Calculated properties

rev-vdW-DF2 run on fully passivated Si(100)-2×1 with one NH2 on each dimer atom along one side of the row and one H on each along the other, band of the wag of NH2 bonded to Si (mixed with the Si-N stretch of NH2 bonded to Si; 3 modes per cell) at the reacting site before the step N-H* + SiMe3(NMe2) → N-SiMe3* + HNMe2, slab model with a cell area of 1.2 nm² (remark: less sure, as it couples to atoms that were held) finished: intensity-weighted mean harmonic frequency = 518 cm-1